Pt2CoLa6Br3 (C2/m, No. 12) by r2SCAN+rVV10 → electronic density of states N(E_F) with SO coupling 0.66 per eV per atom
Sn6Pt5Mg4 (R3m, No. 160) by r²SCAN → electronic density of states N(E_F) with SO coupling 0.39 per eV per atom
SnZn4Ag3Ba2 (P-4m2, No. 115) by r²SCAN → electronic density of states N(E_F) with SO coupling 0.48 per eV per atom
Ni2SbSe2 (P6_3/mmc, No. 194) by r2SCAN+rVV10 → electronic density of states N(E_F) with SO coupling 0.38 per eV per atom
BiGa3 (P6_3/mmc, No. 194) by r²SCAN → electronic density of states N(E_F) with SO coupling 0.39 per eV per atom
SnAgP2Se6 (C2, No. 5) by r2SCAN+rVV10 → electronic density of states N(E_F) with SO coupling 0.38 per eV per atom
Au5Ag5Pt2 (C2/m, No. 12) by r²SCAN → electronic density of states N(E_F) with SO coupling 0.26 per eV per atom
La3CoSn7 (Amm2) by r²SCAN → electronic density of states N(E_F) with SO coupling 0.40 per eV per atom
Ga3ZnIr4La2 (P-4m2, No. 115) by r²SCAN → electronic density of states N(E_F) with SO coupling 0.42 per eV per atom
Al2NbHf3 (P-3m1, No. 164) by r²SCAN → electronic density of states N(E_F) with SO coupling 0.83 per eV per atom, cohesive energy per atom with spin-orbit coupling (SOC) 5.60 eV atom⁻¹
ordered FeTe0.75Se0.25 (Imm2, No. 44) by r2SCAN+rVV10 → electronic density of states N(E_F) with SO coupling 0.13 per eV per atom
LaHf2Ir2 (I4/mmm) by r²SCAN → electronic density of states N(E_F) with SO coupling 0.94 per eV per atom, cohesive energy per atom with spin-orbit coupling (SOC) 6.64 eV atom⁻¹
BiInCoLa4 (Cmcm, No. 63) by r²SCAN → electronic density of states N(E_F) with SO coupling 0.65 per eV per atom
Zn4AuAg3Sr2 (P-4m2, No. 115) by r²SCAN → electronic density of states N(E_F) with SO coupling 0.45 per eV per atom
SnCu5Ge (P4/mmm, No. 123) by r²SCAN → electronic density of states N(E_F) with SO coupling 0.28 per eV per atom
BiAl2La5 (I4/mcm, No. 140) by r²SCAN → electronic density of states N(E_F) with SO coupling 0.84 per eV per atom